Simulation summary

BaCu2O4 (Pnma), temperature: 300
functional: Boltzmann equation in r²SCAN+U
smallest principal value of the r2SCAN+U lattice thermal conductivity tensor at 300 K: 1.92 W/(m·K)
r2SCAN+U anisotropy ratio (max/min) of the lattice thermal conductivity at 300 K: 11.2
mean phonon Γ/ω (r2SCAN+U, 300 K): 1.8 %
coherence fraction κ_C/κ_L at 300 K (r2SCAN+U, BTE): 7.27 %